Computed values

Calculations on the (11-20) Sr2Ag2PBi surface [P3m1] (4.6 Å film) with DFT-HSE06 yield an ionization potential of 3.56 eV.

Calculations on EuRhAl4SiGe [I4/mmm] with DFT-r2SCAN yield a net spin moment of 0.86 μB per atom.

With PET-MAD-S 1.6 (machine-learned potential), we obtain for the (11-20) intermetallic LaRu surface [P6_3/mmc] (9.7 Å film) a specific surface energy of 1.02 J/m².

With DFT-PBEsol, we obtain for a substitutional boron impurity at the carbon site (B_C) (next to 3 Nb and 1 Si) in TaNb2SiC4 [P3m1] (1 in 16) a D(E) averaged from about 0.4 eV below to about 0.4 eV above EF of 0.376 states/eV per atom.

With DFT-HSE06, we obtain for a substitutional platinum impurity at the molybdenum site (Pt_Mo) (10-fold site) in intermetallic MoAl4 [Cm] (1 in 6) a D(E) averaged from about 0.4 eV below to about 0.4 eV above EF of 0.219 states/eV per atom.

With PET-OMat-S (machine-learned potential), we obtain for MgZn2S2Se [Imm2] a cell volume per atom of 22.3 Å³ per atom.

With DFT-HSE06, we obtain for a neutral Nb-on-Ti antisite (site 1 of 3) in NbTi5Si6 [Immm] (24-atom cell) a D(E) averaged from about 0.4 eV below to about 0.4 eV above EF of 0.410 states/eV per atom.

With MS-B86bl, we obtain for I substituting for Se (site 5 of 5) in Zr2Sn3S5Se5 [P3m1] (1 in 15) (remark: doubtful: it includes the strain energy of another functional's geometry) an energy of substitution of 0.52 eV.

Calculations on RhCo3 [Pm-3m] with PET-OMat-S (machine-learned potential) yield a G_VRH of 86.55 GPa, an aggregate Young's modulus Y (VRH) of 208.9 GPa, a single-crystal elastic constant C11 of 181.8 GPa, a single-crystal elastic constant C12 of 87.38 GPa, a single-crystal elastic constant C44 of 129.8 GPa and a polycrystalline Poisson's ratio ν (Hill average) of 0.207.

Calculations on Re on the Sn site in kesterite CZTSe [I-4, no. 82] (1 of 5 replaced) with DFT-HSE06 yield a theoretical max. energy gap near EF of 0.656 eV, a theoretical E_LUMO − E_HOMO of 0.656 eV, a total magnetic moment per cell of 1 Bohr magnetons and a largest atomic spin magnetic moment of 0.641 Bohr magnetons. In the lab, undoped Cu2ZnSnSe4 (tetragonal, I-4) shows a band gap of 1.0 eV.

With DFT-PBEsol, we obtain for a (110) slab of calcium iron nitride Ca3FeN3 [Cmcm] (12.8 Å film) a net spin moment of 0.36 μB per atom.

Calculations on neutral interstitial hydrogen (H_i) in intermetallic Ca3Mg7Zn2 [C2/m] (36-atom cell, from the pure elements) with MACE-MPA-0 (machine-learned potential) (remark: doubtful: the cell, or its vacuum, may be too small for this result) yield a formation energy E_f of -0.45 eV.